Simulation summary

Task: estimate the PET-OMat-S (machine-learned potential) result for C15 TaCr₂ (biaxial ε∥ = +2.25%, (111) plane).
Answer: frequency of the lowest Γ-point optical mode (negative values denote imaginary frequencies) 141.1 1/cm

Task: estimate the DFT (r2SCAN) result for Cd3HgTe4 [R3m] (at 0.5 GPa).
Answer: frequency of the lowest Γ-point optical mode (negative values denote imaginary frequencies) 19.18 1/cm